First-principles data

crystal	space group	case	theory	remark	formation energy with Fermi level at valence band top (charge +2) [eV]	formation energy with Fermi level at valence band top (charge +1) [eV]	formation energy with Fermi level at valence band top (charge 0) [eV]
Cu2 Mg1 S4 Ti1	I-42m	Pr-on-Cu substitution, in the growth that favours it most	r2SCAN with HSE06 band edges	further charges may be stable	0.87	2.22	3.88